{"formula": "wurtzite indium(III) antimonide", "case": "input geometry: Cmc2_1, No. 36", "lab value": "InSb (zincblende, F-43m): bulk modulus 47 GPa", "xc": "PET-MAD-S 1.6 (machine-learned potential)", "B0 [GPa]": 44}
{"formula": "PbSi11", "sg": "P3m1", "xc": "PBEsol", "ρ [g/cm3]": 3.357, "mean nearest-neighbour (NN) spacing [Å]": 2.369, "unit-cell parameter a [Å]": 3.902, "lattice parameter c [Å]": 19.36, "average Pb-site bond length (4 nearest neighbors) [Å]": 2.586}